Computed values

[HISS] unsaturated bond on a Ge atom bonded to three O atoms, close to the interface of GeO2 on Ge(001), 3.7 Å into the amorphous GeO2 from interface 2, total charge 0, reaction: Ge-H + HCl → Ge-Cl + H2 (remark: one path at one site in one model; the reactants have a lower arrangement; not checked against measurements): initial-state energy relative to the isolated neutral passivated site and gas-phase HCl = -0.01 eV